DFT results

r2SCAN+rVV10//rev-vdW-DF2 predicts that Al(C2H5)3 adsorbed on the Al/Ni-terminated (110) surface of NiAl precovered with 3.0 Me-amd per nm² (1.64 nm² cell, Me-amd: N,N'-dimethylacetamidinate) (remark: the same calculation in rev-vdW-DF2 missed its lab check on clean surfaces) has an adsorption energy (negative if bound) of -0.61 eV. RPBE-D3//r2SCAN+rVV10 predicts that CoCp2 adsorbed on a free monolayer of WSe2 (coverage 0.66 per nm², intact) (remark: not checked against measurements; the gap nearly closes, so it's sensitive to the cell and method) has an adsorption energy (negative if bound) of -0.60 eV. r2SCAN+rVV10 gives Ta(NtBu)(NEt2)3 adsorbed on a free monolayer of h-BN (non-dissociative adsorption, θ = 0.74 nm⁻²) (remark: not checked against measurements) an adsorption energy (negative if bound) of -0.97 eV. r2SCAN+rVV10//rev-vdW-DF2 gives CH3CH2OH* on O-precovered Ru(0001), 9.8 O nm⁻² (1.02 nm² of surface per periodic cell) (remark: the same calculation in rev-vdW-DF2 missed its lab check on clean surfaces) an adsorption energy (negative if bound) of -1.43 eV and a change in adsorption energy from the clean surface (positive if weaker) of -0.41 eV. RPBE//rev-vdW-DF2 predicts that Si2H6 adsorbed on Si-terminated tetragonal WSi2(112) precovered with 16.9 F per nm² (1.24 nm² cell) (remark: the same calculation in rev-vdW-DF2 missed its lab check on clean surfaces; the surface itself rearranges; the layer rearranges into a lower form than its reference; the layer has a lower arrangement that the search missed; may include a further rebuilding of the surface) has an adsorption energy (negative if bound) of 0.19 eV and a change in adsorption energy from the clean surface (positive if weaker) of -0.02 eV. r2SCAN+rVV10//rev-vdW-DF2 gives adsorbed HCHO on Rh(111) bearing 1.3 preadsorbed 1,1,1,5,5,5-hexafluoroacetylacetonate (hfac) groups per nm² (1.57 nm² cell, hfac: hexafluoroacetylacetonate) (remark: the same calculation in rev-vdW-DF2 missed its lab check on clean surfaces; the slab's lower magnetic state isn't used) an adsorption energy (negative if bound) of -1.46 eV. RPBE-D3//r2SCAN+rVV10 predicts that Ti(NMe2)4 adsorbed on bare rutile SnO2(110) (non-dissociative adsorption, θ = 0.78 nm⁻²) (remark: not checked against measurements; depends on the slab's thickness; at best metastable, as a reacted form is lower in r2SCAN+rVV10) has an adsorption energy (negative if bound) of -1.81 eV. optB88-vdW//rev-vdW-DF2 predicts that ScCp2Cl adsorbed on Al/Sc-terminated Al3Sc(111) precovered with 15.3 Al per nm² (2.03 nm² cell) (remark: the same calculation in rev-vdW-DF2 missed its lab check on clean surfaces; the surface itself rearranges; the layer rearranges into a higher form than its reference, and a lower one may exist) has an adsorption energy (negative if bound) of -1.92 eV. HSE06-D3//r2SCAN+rVV10 predicts that trisilylamine adsorbed on Si(100)-(2×1), with one F on each dimer atom (non-dissociative adsorption, θ = 0.85 nm⁻²) (remark: not checked against measurements; at best metastable, as a reacted form is lower in r2SCAN+rVV10) has an adsorption energy (negative if bound) of -0.56 eV. rev-vdW-DF2 gives Si2H6 adsorbed on Ru/Si-terminated CsCl-type RuSi(110) precovered with 12.3 F per nm² (0.97 nm² cell) (remark: this method missed its lab check on clean surfaces; the surface itself rearranges; the layer rearranges into a lower form than its reference; an adsorbed state may be short-lived; it may split as it lands; the layer has a lower arrangement that the search missed; may include a further rebuilding of the surface) an adsorption energy (negative if bound) of -0.46 eV. ωB97M-V//r2SCAN+rVV10 gives MoCl5 adsorbed on the clean m-HfO2(001) surface (non-dissociative adsorption, θ = 0.95 nm⁻²) (remark: not checked against measurements; the surface is metastable, as it has a lower form) an adsorption energy (negative if bound) of -4.03 eV. RPBE//rev-vdW-DF2 predicts that MoOF4* on F-precovered Mo(110), 10.7 F nm⁻² (1.12 nm² of surface per periodic cell) (remark: the same calculation in rev-vdW-DF2 missed its lab check on clean surfaces; the layer rearranges into a higher form than its reference, and a lower one may exist; an adsorbed state may be short-lived; the layer has a lower arrangement that the search missed) has an adsorption energy (negative if bound) of -0.54 eV. optB88-vdW//rev-vdW-DF2 predicts that AlH(CH3)Cl(ads) on Ni2Al3(10-11) with Al termination (remark: the same calculation in rev-vdW-DF2 missed its lab check) has an adsorption energy (negative if bound) of -2.35 eV and a formation energy (against Al(s), CH4(g), HCl(g) and H2(g)) of -2.59 eV. r2SCAN+rVV10//rev-vdW-DF2 gives SiH4 adsorbed on Ni/Si-terminated NiSi(111) precovered with 1.3 iPr-amd per nm² (1.54 nm² cell, iPr-amd: N,N'-diisopropylacetamidinate) (remark: the same calculation in rev-vdW-DF2 missed its lab check on clean surfaces; an adsorbed state may be short-lived) an adsorption energy (negative if bound) of -0.32 eV. HSE06-D3//r2SCAN+rVV10 gives W(NtBu)2(NMe2)2 adsorbed on bare rutile TiO2(110) (non-dissociative adsorption, θ = 0.65 nm⁻²) (remark: not checked against measurements; partly dissociated, with a bond stretched by over 18%; depends on the slab's thickness; at best metastable, as a reacted form is lower in r2SCAN+rVV10) an adsorption energy (negative if bound) of -2.22 eV. rev-vdW-DF2 gives CH3 on the Si-terminated tetragonal MoSi2(112) surface at an initial O coverage of 12.1 atoms/nm² (1.24 nm² of surface per periodic cell) (remark: this method missed its lab check on clean surfaces; the surface itself rearranges; the layer rearranges into a higher form than its reference, and a lower one may exist; the layer has a lower arrangement that the search missed; may include a further rebuilding of the surface) an adsorption energy (negative if bound) of -3.23 eV and a change in adsorption energy from the clean surface (positive if weaker) of -0.39 eV. r2SCAN+rVV10 predicts that (1,3-cyclohexadiene)(methylcyclopentadienyl)iridium adsorbed on bare Ir(111) (non-dissociative adsorption, θ = 0.98 nm⁻²) (remark: this method missed its lab check; partly dissociated, with a bond stretched by over 18%) has an adsorption energy (negative if bound) of -3.50 eV. HSE06-D3//r2SCAN+rVV10 predicts that acetic acid adsorbed on hydroxylated monoclinic ZrO2(001), with 7.5 bridging OH per nm² (non-dissociative adsorption, θ = 0.93 nm⁻²) (remark: not checked against measurements; at best metastable, as a reacted form is lower in r2SCAN+rVV10) has an adsorption energy (negative if bound) of -1.27 eV. r2SCAN+rVV10 predicts that N2O adsorbed on Ge(100)-(2×1) with one OH and one H per dimer, all OH on the same side of the row (non-dissociative adsorption, θ = 0.78 nm⁻²) (remark: not checked against measurements; at best metastable, as a reacted form is lower in r2SCAN+rVV10) has an adsorption energy (negative if bound) of -0.30 eV. rev-vdW-DF2//r2SCAN+rVV10 gives SiH(NMe2)3 adsorbed on bare GaN(10-10) (non-dissociative adsorption, θ = 1.01 nm⁻²) (remark: not checked against measurements; at best metastable, as a reacted form is lower in r2SCAN+rVV10) an adsorption energy (negative if bound) of -1.84 eV. rev-vdW-DF2//r2SCAN+rVV10 gives CH4 adsorbate on α-quartz SiO2(0001) with 9.7 F atoms nm⁻² (non-dissociative adsorption, θ = 0.70 nm⁻²) (remark: not checked against measurements) an adsorption energy (negative if bound) of -0.10 eV. rev-vdW-DF2//r2SCAN+rVV10 gives acetic acid adsorbed on hydroxylated α-Al2O3(0001), with 5.1 terminal OH and 5.1 bridging OH per nm² (non-dissociative adsorption, θ = 0.73 nm⁻²) (remark: not checked against measurements; a bond of the surface opens) an adsorption energy (negative if bound) of -1.35 eV. vdW-DF2 predicts that Sn(NMe2)4 adsorbed on bare Pd(111) (non-dissociative adsorption, θ = 0.95 nm⁻²) (remark: the same calculation in r2SCAN+rVV10 missed its lab check; partly dissociated, with a bond stretched by over 18%) has an adsorption energy (negative if bound) of -2.53 eV. ωB97M-V//r2SCAN+rVV10 predicts that HBr adsorption on the bare tetragonal-phase SrTiO3(001) slab, TiO2 termination (non-dissociative adsorption, θ = 0.83 nm⁻²) (remark: not checked against measurements; the real surface's reconstruction is left out; at best metastable, as a reacted form is lower in r2SCAN+rVV10) has an adsorption energy (negative if bound) of -0.38 eV.